Simulation summary

At the HSE06@PBE level, NaSb (001) (P2$_{1}$/c) (film 11.2 angstroms in thickness) shows an ionisation energy of 3.83 eV.

At the PBE level, scheelite-type ZrSiO$_{4}$ (001) (film 7.8 angstroms in thickness) shows an ionisation energy of 7.41 eV.

At the PBE level, orthorhombic CrVO$_{4}$ (110) (film 9.2 angstroms in thickness) shows an ionisation energy of 4.62 eV.

According to r2SCAN+D3(BJ), a free-standing 2D crystal of In$_{2}$S$_{3}$ (R$\bar{3}$m) (layer count 2) has an ionisation energy of 7.09 eV.